Simulation summary

* (10-10) face of AlN whose topmost Al atoms each carry one NH2 and whose topmost N atoms each carry one H, band of the N-C stretch of CH2 bonded to C and N (mixed with the N-C stretch of CH3 bonded to N; skeletal bend at Hf bonded to five N; one mode per cell) at the reacting site after the step N-H* + Hf(NEtMe)4 → N-Hf(NEtMe)3* + HNEtMe, cell covering 0.9 square nanometres: r2SCAN+rVV10 (remark: noisy force constants; the product may have lower forms) Cartesian IFC between the bonded atoms in the bond direction 18.6 eV/Å², weight of the assigned motion in the band 27 %
* hydroxylated β-Ga2O3(010) (5.8 terminal OH/nm², 5.8 bridging OH/nm²), band of the O-H stretch of hydrogen-bonded OH bonded to two Ga (the highest in wavenumber of 4 such; 2 modes per cell), cell covering 1.4 square nanometres: r2SCAN+rVV10 (remark: noisy force constants) Cartesian IFC between the bonded atoms in the bond direction 42.6 eV/Å²
* amorphous SiO2 with 4.1 OH/nm², band of the O-H stretch of hydrogen-bonded OH bonded to Si (the 3rd highest in wavenumber of 3 such; one mode per cell) at the reacting site after the step O-H* + SiMe3(NMe2) → O-SiMe2(NMe2)* + CH4, cell covering 1.5 square nanometres: r2SCAN+rVV10 (remark: one small patch, and a learned potential made the glass; noisy force constants; the product may have lower forms) Cartesian IFC between the bonded atoms in the bond direction 22.0 eV/Å²
* hydroxylated bixbyite-type In2O3(111) (3.4 bridging OH nm⁻²), band of the symmetric Si-C stretch of CH3 bonded to Si (one mode per cell) at the reacting site after the step O-H* + SiMe3(NMe2) → O-SiMe3* + HNMe2, cell covering 1.8 square nanometres: r2SCAN+rVV10 (remark: noisy force constants; the product may have lower forms) Cartesian IFC between the bonded atoms in the bond direction 14.3 eV/Å²